Relaxed structures from a DFT study of a Mo vacancy near the interface of amorphous SiO2 on monolayer MoS2

They can include metastable forms and reference structures, such as a clean host or a free molecule. Learned potentials proposed many of the starting structures, and made any amorphous part.

A periodic cell (H8Mo15O86S32Si41, charge -1, net moment 1 μB), relaxed in r2SCAN+rVV10:
182
Lattice="12.6898 0 0 0 10.9897 0 0 0 22.2049" pbc="T T T"
S 0.532 0.004 1.52
S 3.744 0.023 1.532
S 6.921 0.051 1.543
S 5.37 2.77 1.511
S 8.509 2.811 1.549
S 6.927 5.553 1.513
S 5.338 8.308 1.51
S 10.07 0.056 1.554
S 11.651 2.836 1.557
S 10.067 5.564 1.569
S 2.112 8.315 1.603
S 8.483 8.301 1.557
S 11.628 8.297 1.571
S 0.518 5.586 1.652
S 2.123 3.012 2.089
S 3.504 5.442 2.076
Mo 0.419 1.729 3.116
Mo 3.885 1.783 3.106
Mo 6.931 1.881 3.104
Mo 10.069 1.898 3.11
Mo 5.464 4.557 3.098
Mo 8.49 4.65 3.11
Mo 11.623 4.688 3.136
Mo 6.894 7.37 3.1
Mo 10.048 7.385 3.125
Mo 3.768 7.556 3.122
Mo 5.346 10.114 3.103
Mo 8.485 10.128 3.105
Mo 11.637 10.115 3.122
Mo 2.132 10.157 3.128
Mo 0.512 7.427 3.157
S 3.5 5.437 4.138
S 2.123 3.004 4.158
S 0.531 0.013 4.726
S 3.759 0.036 4.69
S 6.919 0.055 4.664
S 10.047 0.057 4.656
S 5.373 2.775 4.695
S 8.502 2.807 4.668
S 11.647 2.831 4.657
S 0.455 5.612 4.731
S 6.915 5.552 4.688
S 10.03 5.563 4.686
S 2.126 8.332 4.697
S 5.359 8.306 4.686
S 8.463 8.299 4.666
S 11.607 8.318 4.698
H 4.945 8.96 6.699
H 11.714 6.472 6.883
O 11.182 1.295 7.165
H 10.966 0.42 7.504
O 4.676 9.42 7.509
H 10.341 8.319 7.618
O 11.055 3.9 7.67
O 11.154 6.573 7.672
O 9.83 9.136 7.75
O 0.72 2.666 7.899
Si 11.774 2.505 8.037
O 7.302 9.845 8.007
Si 5.768 10.068 8.486
Si 10.941 5.238 8.577
O 5.404 0.643 8.698
Si 8.536 9.062 8.711
O 3.201 2.124 8.847
O 8.118 7.544 9.085
Si 1.645 2.312 9.193
O 9.457 5.3 9.225
O 5.606 3.117 9.435
Si 4.664 1.816 9.494
O 6.728 5.388 9.466
O 11.503 2.23 9.639
O 12.093 5.143 9.718
O 1.037 0.904 9.797
Si 8.15 6.096 9.761
O 5.687 9.357 9.942
O 8.854 9.791 10.121
O 4.155 5.119 10.241
O 1.415 3.472 10.325
Si 5.641 4.498 10.26
O 1.754 6.069 10.418
O 11.307 10.732 10.437
Si 12.248 1.059 10.472
Si 0.679 4.88 10.659
O 3.825 7.638 10.668
Si 3.244 6.194 11.016
Si 9.798 10.677 11.043
O 9.209 1.209 11.122
O 4.496 1.532 11.085
Si 4.64 8.941 11.075
O 3.551 10.117 11.312
O 8.216 6.062 11.386
O 5.968 4.355 11.854
O 12.53 1.475 12.017
O 10.66 5.968 11.973
Si 3.84 0.497 12.129
O 9.24 3.647 12.167
O 0.285 4.99 12.252
Si 9.246 5.274 12.338
O 7.072 2.122 12.386
Si 8.697 2.129 12.353
O 5.511 8.712 12.432
O 0.836 10.076 12.508
O 3.228 5.968 12.635
O 9.818 10.077 12.559
O 2.464 1.141 12.671
O 12.628 7.606 12.732
Si 0.937 0.667 12.89
Si 11.988 6.126 12.877
Si 6.156 3.284 13.04
O 4.869 0.09 13.322
Si 0.787 8.768 13.452
O 7.387 10.315 13.525
Si 5.861 9.817 13.57
O 9.147 1.33 13.712
O 4.753 2.776 13.686
O 2.307 8.224 13.686
Si 8.938 10.696 13.785
O 8.97 5.585 13.892
Si 2.877 6.737 14.014
O 6.98 3.883 14.313
O 0.549 0.872 14.436
O 11.509 5.992 14.426
O 1.7 6.002 14.883
O 4.235 6.839 14.908
O 0.147 9.27 14.872
Si 10.002 6.044 15.044
O 5.609 9.13 15.002
Si 4.16 2.835 15.2
O 2.92 3.837 15.211
O 9.433 10.096 15.182
O 9.417 7.481 15.5
Si 0.364 10.722 15.571
O 3.655 1.388 15.707
Si 6.871 3.658 15.915
Si 4.896 7.964 15.863
Si 1.902 4.817 15.977
O 5.297 3.402 16.216
O 10.019 5.007 16.282
Si 9.327 8.901 16.261
O 7.713 2.345 16.388
O 0.605 3.938 16.447
O 1.721 10.695 16.444
O 11.839 0.216 16.474
O 3.732 8.662 16.745
O 7.463 4.909 16.767
Si 2.767 0.831 16.94
O 6.01 7.385 16.908
O 7.938 9.125 17.093
O 10.607 8.925 17.224
O 2.539 5.438 17.338
Si 8.939 4.923 17.488
O 9.697 1.107 17.597
O 1.985 2.046 17.66
Si 11.257 0.822 17.848
Si 8.463 2.108 17.822
Si 0.706 3.043 17.826
O 3.736 0.08 17.986
Si 6.755 8.401 17.96
Si 3.931 9.466 18.145
O 12.071 2.191 18.173
O 9.06 3.541 18.314
O 9.236 6.178 18.428
O 5.525 9.324 18.535
O 0.076 8.494 18.639
Si 11.251 9.073 18.701
H 6.914 0.795 18.822
Si 2.198 5.253 18.934
O 7.433 1.592 18.952
O 1.067 4.073 19.022
O 11.368 10.678 19.007
O 2.792 8.906 19.138
O 7.492 7.824 19.274
H 4.014 4.084 19.551
O 1.631 6.608 19.561
Si 8.97 7.224 19.641
Si 1.379 8.204 19.587
O 10.202 8.296 19.673
O 3.535 4.887 19.766
O 0.914 8.77 21.009
O 8.94 6.514 21.072
H 8.123 6.223 21.489
H 1.448 8.643 21.81

A periodic cell (H8Mo15O86S32Si41, charge -1, net moment 1 μB), relaxed in r2SCAN+rVV10:
182
Lattice="12.6898 0 0 0 10.9897 0 0 0 22.2049" pbc="T T T"
S 2.133 2.762 1.389
S 0.521 0.015 1.458
S 3.761 0.032 1.454
S 6.919 0.14 1.54
S 5.335 2.885 1.501
S 11.658 2.912 1.535
S 6.952 5.632 1.54
S 5.359 8.361 1.538
S 10.072 0.133 1.555
S 8.499 2.872 1.556
S 0.477 5.647 1.611
S 3.803 5.638 1.554
S 10.055 5.639 1.583
S 2.138 8.264 1.612
S 11.632 8.35 1.585
S 8.505 8.394 1.552
Mo 0.565 1.818 2.977
Mo 3.736 1.864 2.963
Mo 6.894 1.965 3.097
Mo 10.089 1.963 3.105
Mo 5.34 4.739 3.072
Mo 8.492 4.703 3.119
Mo 11.63 4.761 3.123
Mo 3.801 7.419 3.115
Mo 6.938 7.463 3.101
Mo 10.046 7.467 3.138
Mo 2.149 10.179 3.061
Mo 5.333 10.2 3.077
Mo 8.483 10.211 3.112
Mo 11.652 10.192 3.107
S 2.123 3.653 3.223
Mo 0.499 7.432 3.17
S 0.604 0.128 4.634
S 3.703 0.151 4.599
S 5.215 2.883 4.598
S 11.768 2.877 4.592
S 5.359 8.383 4.637
S 6.885 0.146 4.657
S 10.068 0.137 4.654
S 8.49 2.863 4.669
S 6.912 5.623 4.656
S 10.034 5.625 4.688
S 3.822 5.658 4.669
S 2.164 8.342 4.65
S 8.472 8.39 4.686
S 11.623 8.401 4.697
S 0.423 5.679 4.779
H 4.852 8.997 6.688
H 11.757 6.424 6.935
H 10.61 0.87 6.982
O 11.496 1.198 7.162
O 4.649 9.662 7.362
H 10.34 8.267 7.641
O 11.055 3.856 7.675
O 11.188 6.525 7.718
O 9.781 9.059 7.7
O 0.782 2.699 7.945
Si 11.846 2.494 8.036
O 7.279 9.788 7.982
Si 5.751 10.058 8.456
Si 10.947 5.184 8.608
Si 8.52 9.022 8.696
O 5.476 0.617 8.837
O 3.232 2.065 8.903
O 8.126 7.514 9.122
Si 1.677 2.272 9.236
O 9.46 5.261 9.244
O 5.61 3.119 9.464
O 6.737 5.371 9.494
Si 4.693 1.805 9.566
O 11.513 2.192 9.622
O 1.042 0.856 9.787
O 12.087 5.046 9.757
Si 8.161 6.066 9.791
O 5.597 9.178 9.81
O 8.832 9.793 10.086
Si 5.642 4.498 10.291
O 4.171 5.148 10.261
Si 12.244 1.005 10.446
O 1.437 3.404 10.396
O 1.73 6.001 10.445
O 11.297 10.686 10.43
Si 0.673 4.803 10.704
O 3.699 7.65 10.759
Si 4.61 8.921 11.039
Si 9.786 10.649 11.025
O 9.206 1.186 11.123
Si 3.21 6.164 11.053
O 4.52 1.581 11.166
O 3.597 10.164 11.259
O 8.23 6.026 11.415
O 5.96 4.341 11.885
O 12.525 1.414 11.998
O 10.671 5.942 12.002
Si 3.85 0.5 12.154
O 9.262 3.614 12.183
O 0.278 4.925 12.295
O 7.084 2.109 12.41
Si 8.708 2.1 12.364
Si 9.261 5.238 12.364
O 5.539 8.726 12.362
O 0.86 10.025 12.514
O 9.795 10.033 12.536
O 2.456 1.111 12.686
O 3.202 5.899 12.666
O 12.654 7.552 12.752
Si 0.93 0.622 12.883
Si 11.998 6.082 12.909
Si 6.158 3.264 13.065
O 4.85 0.049 13.354
Si 0.804 8.723 13.466
O 7.382 10.302 13.533
Si 5.863 9.783 13.551
O 9.165 1.289 13.714
O 4.762 2.746 13.72
O 2.322 8.179 13.714
Si 8.941 10.658 13.776
O 8.983 5.537 13.919
Si 2.87 6.683 14.041
O 6.978 3.867 14.339
O 0.524 0.83 14.426
O 11.515 5.96 14.458
O 1.686 5.964 14.914
O 4.234 6.769 14.926
O 0.15 9.229 14.878
O 5.622 9.045 14.957
Si 10.008 6.001 15.074
Si 4.165 2.811 15.231
O 2.917 3.803 15.238
O 9.447 10.044 15.166
O 9.413 7.434 15.528
Si 0.363 10.685 15.569
O 3.669 1.362 15.739
Si 6.872 3.633 15.94
Si 4.904 7.912 15.853
Si 1.893 4.777 16.005
O 5.298 3.385 16.247
O 10.03 4.968 16.315
Si 9.327 8.868 16.263
O 7.708 2.311 16.399
O 1.729 10.662 16.428
O 11.849 0.173 16.489
O 0.598 3.894 16.47
O 3.748 8.636 16.725
O 7.473 4.873 16.801
O 6.017 7.346 16.904
Si 2.766 0.792 16.953
O 7.932 9.105 17.082
O 10.598 8.894 17.238
O 2.526 5.397 17.366
Si 8.95 4.873 17.521
O 9.694 1.057 17.592
O 1.972 1.995 17.679
Si 8.461 2.057 17.828
Si 0.698 2.997 17.847
Si 11.254 0.779 17.855
O 3.724 0.033 18.002
Si 6.758 8.368 17.951
Si 3.932 9.418 18.138
O 12.059 2.151 18.19
O 9.064 3.482 18.334
O 9.251 6.112 18.48
O 5.526 9.284 18.532
O 0.075 8.459 18.652
Si 11.25 9.036 18.711
H 6.895 0.748 18.803
O 7.434 1.528 18.954
O 1.062 4.02 19.047
Si 2.19 5.204 18.962
O 11.364 10.64 19.021
O 2.796 8.836 19.121
O 7.503 7.792 19.259
H 3.992 4.025 19.609
O 1.611 6.557 19.584
Si 1.381 8.155 19.591
Si 8.97 7.192 19.658
O 10.208 8.256 19.689
O 3.529 4.845 19.788
O 0.941 8.735 21.018
O 8.905 6.525 21.11
H 8.073 6.235 21.5
H 1.468 8.554 21.813

A periodic cell (H8Mo15O86S32Si41, charge -1, net moment 1 μB), relaxed in r2SCAN+rVV10:
182
Lattice="12.6898 0 0 0 10.9897 0 0 0 22.2049" pbc="T T T"
S 6.951 0.119 1.524
S 10.159 0.113 1.536
S 8.563 2.836 1.526
S 3.88 5.634 1.518
S 6.988 5.591 1.517
S 5.399 8.36 1.526
S 8.563 8.368 1.509
S 0.661 0.096 1.601
S 3.742 0.103 1.595
S 5.262 2.848 1.587
S 11.848 2.858 1.622
S 0.551 5.643 1.588
S 10.148 5.594 1.554
S 2.204 8.3 1.629
S 11.703 8.36 1.563
Mo 6.953 1.938 3.084
Mo 10.154 1.932 3.099
S 2.194 3.655 3.07
Mo 5.398 4.716 3.096
Mo 8.554 4.674 3.077
Mo 11.697 4.73 3.149
Mo 0.555 7.407 3.133
Mo 3.858 7.396 3.1
Mo 6.999 7.437 3.064
Mo 10.107 7.439 3.094
Mo 5.395 10.173 3.102
Mo 8.546 10.187 3.074
Mo 11.706 10.17 3.128
Mo 0.648 1.794 3.248
Mo 3.771 1.823 3.225
Mo 2.208 10.147 3.176
S 6.975 0.119 4.641
S 10.102 0.105 4.641
S 8.55 2.841 4.638
S 3.866 5.609 4.637
S 6.999 5.609 4.631
S 5.439 8.332 4.627
S 8.537 8.365 4.643
S 3.842 0.015 4.744
S 5.387 2.865 4.672
S 11.722 2.872 4.672
S 10.07 5.611 4.655
S 2.216 8.249 4.671
S 11.664 8.345 4.674
S 0.47 5.641 4.76
S 0.582 10.985 4.775
S 2.213 2.694 4.865
H 4.954 8.849 6.724
H 11.713 6.474 6.905
O 11.164 1.289 7.161
H 10.925 0.424 7.509
O 4.67 9.394 7.472
H 10.323 8.298 7.636
O 11.03 3.894 7.671
O 11.133 6.567 7.68
O 9.808 9.115 7.756
O 0.693 2.659 7.902
Si 11.748 2.499 8.04
O 7.283 9.827 8
Si 5.744 10.042 8.469
Si 10.92 5.229 8.583
O 5.362 0.614 8.673
Si 8.512 9.044 8.714
O 3.174 2.107 8.837
O 8.09 7.528 9.09
Si 1.621 2.299 9.192
O 9.437 5.291 9.229
O 5.587 3.087 9.424
Si 4.637 1.791 9.48
O 6.709 5.362 9.46
O 11.476 2.216 9.639
O 12.075 5.129 9.719
O 1.011 0.889 9.79
Si 8.124 6.079 9.765
O 5.662 9.335 9.926
O 8.827 9.777 10.123
Si 5.62 4.469 10.248
O 4.133 5.087 10.232
O 1.393 3.454 10.329
O 1.737 6.051 10.419
O 11.282 10.716 10.43
Si 12.222 1.043 10.468
Si 0.661 4.864 10.661
O 3.818 7.608 10.662
Si 3.23 6.167 11.01
Si 9.775 10.659 11.043
O 9.189 1.192 11.124
O 4.471 1.502 11.069
Si 4.625 8.916 11.068
O 3.53 10.087 11.308
O 8.19 6.042 11.389
O 5.949 4.328 11.841
O 12.508 1.454 12.013
O 10.636 5.944 11.974
Si 3.818 0.47 12.119
O 9.214 3.628 12.17
O 0.264 4.971 12.252
Si 9.22 5.254 12.342
O 7.051 2.097 12.387
Si 8.675 2.109 12.357
O 5.503 8.695 12.421
O 0.811 10.053 12.501
O 3.215 5.942 12.63
O 9.797 10.058 12.557
O 2.441 1.114 12.663
O 12.6 7.584 12.727
Si 0.914 0.643 12.885
Si 11.964 6.104 12.877
Si 6.134 3.263 13.033
O 4.851 0.07 13.311
Si 0.764 8.743 13.444
O 7.369 10.293 13.535
Si 5.841 9.797 13.565
O 9.129 1.309 13.714
O 4.73 2.755 13.674
O 2.284 8.198 13.672
Si 8.92 10.675 13.788
O 8.947 5.567 13.895
Si 2.856 6.713 14.006
O 6.954 3.869 14.304
O 0.524 0.846 14.431
O 11.486 5.97 14.426
O 1.674 5.977 14.868
O 4.21 6.817 14.904
O 0.128 9.243 14.866
Si 9.981 6.023 15.047
O 5.575 9.111 14.995
Si 4.134 2.817 15.187
O 2.885 3.806 15.189
O 9.424 10.074 15.182
O 9.4 7.461 15.504
Si 0.35 10.694 15.567
O 3.643 1.367 15.698
Si 6.842 3.646 15.908
Si 4.87 7.942 15.859
Si 1.875 4.79 15.962
O 5.266 3.397 16.202
O 9.998 4.986 16.285
Si 9.312 8.882 16.264
O 7.676 2.328 16.379
O 0.577 3.915 16.436
O 1.716 10.664 16.423
O 11.835 0.182 16.484
O 3.708 8.635 16.748
O 7.44 4.892 16.761
Si 2.751 0.807 16.927
O 5.991 7.368 16.899
O 7.919 9.108 17.088
O 10.587 8.901 17.233
O 2.518 5.41 17.317
Si 8.914 4.9 17.488
O 9.678 1.095 17.56
O 1.955 2.015 17.64
Si 11.232 0.804 17.841
Si 8.436 2.082 17.805
Si 0.684 3.019 17.815
O 3.719 0.061 17.977
Si 6.734 8.382 17.953
Si 3.91 9.447 18.143
O 12.046 2.173 18.167
O 9.026 3.513 18.309
O 9.213 6.148 18.437
O 5.506 9.306 18.529
O 0.052 8.501 18.673
Si 11.221 9.061 18.713
H 6.879 0.763 18.783
O 7.419 1.542 18.935
Si 2.186 5.227 18.916
O 1.056 4.044 19.009
O 11.319 10.668 19.012
O 2.772 8.898 19.142
O 7.47 7.804 19.266
O 1.613 6.589 19.521
Si 8.943 7.201 19.643
Si 1.367 8.181 19.594
H 3.921 4.003 19.669
O 3.525 4.873 19.741
O 10.174 8.274 19.681
O 0.933 8.708 21.043
O 8.899 6.497 21.078
H 8.074 6.21 21.483
H 1.493 8.558 21.822

A periodic cell (H8Mo15O86S32Si41, charge -1, net moment 1 μB), relaxed in r2SCAN+rVV10:
182
Lattice="12.6898 0 0 0 10.9897 0 0 0 22.2049" pbc="T T T"
S 0.586 0.11 1.538
S 3.739 0.118 1.527
S 6.926 0.147 1.543
S 5.358 2.894 1.526
S 8.521 2.893 1.542
S 6.971 5.65 1.529
S 3.858 5.667 1.54
S 5.361 8.396 1.54
S 8.524 8.41 1.538
S 10.104 0.145 1.56
S 11.68 2.917 1.558
S 0.499 5.67 1.649
S 10.085 5.655 1.576
S 2.157 8.316 1.637
S 11.662 8.392 1.585
S 2.168 3.271 2.072
Mo 0.494 1.888 3.112
Mo 3.853 1.908 3.097
Mo 6.936 1.983 3.097
Mo 10.093 1.986 3.107
Mo 5.39 4.736 3.084
Mo 8.512 4.728 3.106
Mo 11.626 4.759 3.148
Mo 3.825 7.424 3.114
Mo 6.954 7.483 3.087
Mo 10.067 7.489 3.128
Mo 2.17 10.215 3.125
Mo 5.34 10.219 3.097
Mo 8.502 10.222 3.103
Mo 11.682 10.217 3.128
Mo 0.503 7.449 3.172
S 2.162 3.298 4.116
S 3.846 5.658 4.639
S 5.381 8.391 4.637
S 0.595 0.124 4.703
S 3.756 0.136 4.683
S 10.073 0.148 4.652
S 6.919 0.152 4.655
S 5.356 2.904 4.66
S 8.509 2.891 4.666
S 11.677 2.902 4.66
S 6.949 5.653 4.653
S 10.031 5.657 4.686
S 2.18 8.335 4.668
S 8.489 8.405 4.672
S 11.631 8.418 4.701
S 0.405 5.706 4.785
H 4.885 8.88 6.732
H 10.569 0.934 6.943
H 11.748 6.444 6.927
O 11.454 1.211 7.198
O 4.631 9.441 7.478
H 10.314 8.224 7.629
O 11.033 3.879 7.69
O 11.173 6.547 7.705
O 9.75 9.015 7.672
O 0.757 2.718 7.934
Si 11.821 2.517 8.05
O 7.267 9.789 7.975
Si 5.742 10.036 8.469
Si 10.937 5.216 8.61
O 5.405 0.614 8.697
Si 8.506 9.014 8.686
O 3.216 2.111 8.871
O 8.075 7.522 9.14
Si 1.665 2.306 9.223
O 9.453 5.295 9.25
Si 4.675 1.783 9.509
O 5.627 3.076 9.46
O 6.725 5.351 9.491
O 11.512 2.228 9.642
O 12.092 5.098 9.745
O 1.042 0.891 9.787
Si 8.137 6.071 9.799
O 5.664 9.315 9.919
O 8.855 9.794 10.061
Si 5.638 4.459 10.28
O 4.148 5.071 10.253
O 1.431 3.444 10.377
O 1.747 6.039 10.437
O 11.307 10.71 10.432
Si 12.246 1.034 10.455
Si 0.679 4.846 10.69
O 3.826 7.594 10.671
Si 3.242 6.153 11.024
Si 9.792 10.653 11.013
O 9.201 1.185 11.112
O 4.507 1.484 11.096
Si 4.635 8.902 11.069
O 3.545 10.075 11.316
O 8.208 6.023 11.422
O 5.96 4.322 11.874
O 12.529 1.44 12.006
O 10.655 5.932 12.001
Si 3.835 0.454 12.134
O 9.242 3.609 12.181
O 0.283 4.959 12.281
O 7.073 2.088 12.402
Si 8.698 2.091 12.356
Si 9.243 5.233 12.366
O 5.519 8.681 12.419
O 0.832 10.039 12.51
O 9.791 10.03 12.521
O 3.229 5.93 12.643
O 2.459 1.103 12.67
O 12.617 7.572 12.75
Si 0.929 0.633 12.884
Si 11.983 6.092 12.904
Si 6.154 3.248 13.056
O 4.858 0.047 13.332
Si 0.783 8.734 13.458
O 7.38 10.28 13.534
Si 5.856 9.777 13.569
O 9.157 1.28 13.705
O 4.752 2.735 13.699
O 2.303 8.188 13.69
Si 8.938 10.647 13.767
O 8.973 5.531 13.922
Si 2.87 6.7 14.019
O 6.973 3.851 14.33
O 0.541 0.839 14.431
O 11.507 5.955 14.454
O 1.687 5.965 14.88
O 4.224 6.798 14.92
O 0.145 9.238 14.877
O 5.601 9.084 14.996
Si 10.001 5.996 15.073
Si 4.152 2.803 15.208
O 2.906 3.798 15.207
O 9.451 10.038 15.156
O 9.411 7.431 15.527
Si 0.36 10.693 15.57
O 3.654 1.356 15.72
Si 6.859 3.627 15.931
Si 4.888 7.926 15.867
Si 1.889 4.778 15.973
O 5.283 3.381 16.228
O 10.02 4.964 16.315
Si 9.329 8.866 16.259
O 7.691 2.307 16.402
O 0.592 3.901 16.445
O 1.717 10.664 16.442
O 11.837 0.185 16.477
O 3.728 8.631 16.75
O 7.459 4.872 16.787
Si 2.759 0.799 16.947
O 6.008 7.356 16.91
O 7.935 9.106 17.079
O 10.604 8.895 17.23
O 2.527 5.401 17.331
Si 8.932 4.877 17.515
O 9.687 1.069 17.588
O 1.97 2.011 17.663
Si 11.247 0.79 17.846
Si 8.448 2.059 17.829
Si 0.693 3.01 17.826
O 3.724 0.049 17.996
Si 6.755 8.38 17.951
Si 3.928 9.435 18.149
O 12.056 2.162 18.175
O 9.041 3.489 18.335
O 9.229 6.121 18.469
O 5.526 9.303 18.529
O 0.077 8.473 18.659
Si 11.249 9.044 18.706
H 6.884 0.745 18.802
Si 2.195 5.214 18.928
O 7.426 1.522 18.957
O 1.056 4.04 19.02
O 11.358 10.65 19.011
O 2.795 8.872 19.147
O 7.496 7.807 19.262
H 3.998 4.027 19.556
O 1.63 6.571 19.553
Si 1.384 8.166 19.595
O 3.534 4.844 19.749
Si 8.963 7.2 19.652
O 10.203 8.262 19.678
O 0.934 8.712 21.032
O 8.907 6.528 21.102
H 8.08 6.235 21.498
H 1.479 8.562 21.822

A periodic cell (H8Mo15O86S32Si41), relaxed in r2SCAN+rVV10:
182
Lattice="12.6898 0 0 0 10.9897 0 0 0 22.2049" pbc="T T T"
S 7.292 0.001 1.505
S 2.486 2.601 1.494
S 8.854 2.722 1.51
S 12.031 2.696 1.49
S 5.654 2.755 1.527
S 4.188 5.533 1.531
S 7.303 5.476 1.521
S 10.458 5.466 1.478
S 2.56 8.204 1.52
S 5.749 8.247 1.512
S 8.906 8.225 1.522
S 12.036 8.189 1.484
S 0.917 10.904 1.514
S 4.122 10.942 1.51
S 10.448 10.951 1.495
S 1.286 5.263 2.02
Mo 0.944 1.745 3.055
Mo 4.063 1.783 3.06
Mo 7.266 1.826 3.068
Mo 10.449 1.786 3.06
Mo 11.936 4.496 3.05
Mo 5.702 4.607 3.084
Mo 8.884 4.556 3.065
Mo 4.173 7.313 3.076
Mo 7.326 7.311 3.066
Mo 10.496 7.272 3.07
Mo 0.934 7.408 3.067
Mo 2.536 10.025 3.072
Mo 12.011 10.007 3.065
Mo 5.729 10.07 3.067
Mo 8.875 10.058 3.066
S 1.308 5.244 4.064
S 7.293 0.002 4.63
S 2.489 2.602 4.617
S 5.651 2.744 4.617
S 8.862 2.72 4.621
S 12.041 2.707 4.603
S 4.201 5.543 4.644
S 7.321 5.482 4.628
S 10.466 5.457 4.642
S 2.546 8.208 4.638
S 5.758 8.248 4.62
S 8.902 8.216 4.619
S 0.914 10.914 4.619
S 4.121 10.957 4.613
S 10.443 10.951 4.616
S 12.041 8.192 4.662
H 4.86 8.73 6.854
O 11.08 1.401 7.132
H 11.853 6.823 7.418
O 4.583 9.502 7.358
H 10.739 0.579 7.498
O 10.94 3.995 7.677
H 10.182 8.362 7.704
O 10.991 6.681 7.819
O 9.66 9.18 7.762
O 0.589 2.761 7.927
O 7.159 9.882 8.01
Si 11.648 2.591 8.056
Si 5.612 10.096 8.451
O 5.218 0.658 8.665
Si 10.791 5.285 8.654
Si 8.377 9.1 8.744
O 3.058 2.166 8.866
O 7.973 7.574 9.1
Si 1.506 2.353 9.214
O 9.288 5.318 9.235
O 5.479 3.13 9.439
Si 4.521 1.839 9.499
O 6.571 5.422 9.485
O 11.348 2.269 9.637
O 0.878 0.934 9.767
O 11.957 5.155 9.765
Si 7.99 6.128 9.791
O 5.498 9.329 9.868
O 8.691 9.824 10.153
Si 5.497 4.509 10.275
O 4.005 5.116 10.257
O 1.271 3.48 10.376
O 1.611 6.076 10.446
O 11.151 10.764 10.411
Si 12.097 1.086 10.463
Si 0.543 4.888 10.715
O 3.679 7.64 10.682
Si 3.105 6.196 11.041
O 9.073 1.241 11.139
O 4.376 1.536 11.084
Si 4.498 8.949 11.059
Si 9.657 10.709 11.059
O 3.418 10.131 11.302
O 8.076 6.092 11.41
O 5.833 4.368 11.864
O 12.391 1.484 12.008
O 10.522 5.989 11.998
Si 3.708 0.506 12.129
O 9.098 3.676 12.183
O 0.144 5.003 12.299
O 6.938 2.141 12.411
Si 8.562 2.156 12.378
Si 9.103 5.3 12.365
O 5.415 8.747 12.386
O 0.697 10.088 12.508
O 9.708 10.109 12.571
O 2.327 1.153 12.654
O 3.093 5.973 12.657
O 12.491 7.621 12.754
Si 0.8 0.68 12.886
Si 11.845 6.147 12.912
Si 6.017 3.303 13.059
O 4.734 0.095 13.322
Si 0.656 8.786 13.463
Si 5.749 9.834 13.548
O 7.27 10.347 13.511
O 9.025 1.355 13.731
O 4.612 2.792 13.694
O 2.178 8.243 13.686
Si 8.818 10.721 13.797
O 8.826 5.61 13.916
Si 2.743 6.757 14.031
O 6.835 3.91 14.331
O 0.421 0.891 14.433
O 11.366 6.012 14.458
O 1.559 6.034 14.899
O 4.104 6.857 14.919
O 0.023 9.293 14.883
O 5.516 9.121 14.969
Si 9.859 6.057 15.072
Si 4.013 2.859 15.206
O 2.775 3.863 15.211
O 9.306 10.108 15.192
O 9.28 7.492 15.536
Si 0.232 10.749 15.576
O 3.507 1.412 15.711
Si 6.72 3.682 15.933
Si 4.784 7.987 15.854
Si 1.761 4.841 15.985
O 5.146 3.427 16.228
O 9.873 5.01 16.302
Si 9.207 8.921 16.279
O 7.558 2.365 16.405
O 11.701 0.243 16.474
O 0.463 3.965 16.457
O 1.578 10.725 16.466
O 3.63 8.72 16.72
O 7.315 4.928 16.79
O 5.888 7.416 16.915
Si 2.627 0.863 16.952
O 7.827 9.151 17.123
O 10.495 8.938 17.238
O 2.401 5.46 17.346
Si 8.793 4.931 17.506
O 9.557 1.133 17.596
O 1.848 2.078 17.676
Si 11.117 0.852 17.845
Si 8.314 2.119 17.832
Si 0.565 3.071 17.835
O 3.606 0.116 17.996
Si 6.633 8.425 17.97
Si 3.821 9.504 18.129
O 11.93 2.219 18.182
O 8.902 3.552 18.342
O 9.104 6.184 18.449
O 5.409 9.361 18.54
O 12.63 8.524 18.727
Si 11.116 9.107 18.72
H 6.73 0.821 18.782
Si 2.067 5.268 18.939
O 7.295 1.576 18.962
O 0.921 4.102 19.033
O 11.228 10.712 19.014
O 2.688 8.916 19.117
O 7.359 7.834 19.289
H 3.858 4.074 19.574
O 1.509 6.626 19.578
Si 8.843 7.246 19.643
Si 1.287 8.224 19.595
O 10.062 8.33 19.693
O 3.399 4.893 19.772
O 8.831 6.553 21.094
O 0.934 8.788 21.065
H 8.05 6.072 21.386
H 1.652 8.824 21.708
